| Formula | Symmetry | Method | Result |
|---|---|---|---|
| SrBiVO5 | P-1 | r2SCAN with spin–orbit coupling | E_g (r2SCAN+SOC) 3.08 eV |
| Y3RhPt2Zn2Sn | Amm2 | r²SCAN | stiffness matrix element C11 130 GPa; stiffness matrix element C12 101 GPa; stiffness matrix element C13 93.3 GPa; stiffness matrix element C22 148 GPa; stiffness matrix element C23 88.5 GPa; stiffness matrix element C33 157 GPa |
| Y2S | P4/nmm | HSE | magnitude of the largest Y magnetic moment within atomic spheres 0.14 μB |
| BaSn4Te5 | Immm | r2SCAN+rVV10 | hole effective mass along b 0.087 mₑ; m_h* along a 0.13 mₑ; hole effective mass along [001] 0.25 mₑ |